First-principles data

formula; space group; method; G-modulus [GPa]; Young's modulus (Y) [GPa]; experimental value
BaMg₄Si₂; No. 136; r2SCAN; 33; 81; -
Ta₄WC₅; No. 87; r2SCAN; 219; 543; -
LiY₂CuSe₄; No. 160; r2SCAN; 25; 65; -
NiCu₂; No. 71; r2SCAN; 70; 187; -
NaTiW3Si8N16; P-6m2; r2SCAN; 58; 146; -
silicon nitride; No. 12; r2SCAN; 77; 185; "Si3N4 (hexagonal): Young's modulus = 320 GPa (ceramic); Si3N4 (β, P63/m): shear modulus = 123 GPa"
NaCaSb; No. 216; r2SCAN; 19; 46; -
K4Tl2PbHg8CdS16; F222; r2SCAN; 10; 26; -
Ti2InSn; I4/mmm; r2SCAN; 55; 137; -
orthorhombic Fe₂W₃O₁₂; -; r²SCAN+U; 30; 71; -
Pd3AuS4; Pmmm; r2SCAN; 17; 47; -
Sr₉B₈O₂N₁₂S₅; No. 5; r²SCAN+rVV10; 33; 84; -